Computed values

YIn2N3 in Immm, orthorhombic, (010) face, 4.8 Å thick film | DFT (PBEsol) | electron affinity χ: 3.60 eV
Al3GaO6 in R3, rhombohedral, lead-for-aluminum substitution (site 2 of 3), substitution level 1/12 | DFT (PBE) | substitution energy E_sub: 8.02 eV
Sc2Ge2SeS4 in P3m1, trigonal | SCAN | theoretical band gap: 1.15 eV
Na2O in Fm-3m, cubic, (111) face, 9.6 Å thick film | HSE06@PBE | theoretical band gap: 2.99 eV
HCdOCl in P6_3mc, hexagonal, neutral interstitial cadmium, 32-atom host supercell | DFT (PBE) | theoretical largest gap near EF: 1.150 eV | theoretical electronic gap between occupied and empty levels: 0.791 eV
CsMn2P2 in I4/mmm, tetragonal, copper-for-manganese substitution, with 25% copper | DFT (PBE) (remark: doubtful) | cell parameter a: 3.908 Å | unit cell dimension c: 14.58 Å | average nearest-neighbor distance at the 4-coordinate dopant site: 2.356 Å | relative change in volume per atom: 3.346 %
TiNiSi2, (001) film, about 10 Å thick (on the ordered crystal's own axes) | r2SCAN meta-GGA | WF: 3.56 eV
NbWS4, neutral sulfur-site vacancy (next to 2 Nb and 1 W) in a sheet, 36-atom host supercell | GFN1-xTB (tight binding) | near-Fermi-level density of states (DOS, window half-width ≈ 0.4 eV): 0.507 states/eV per atom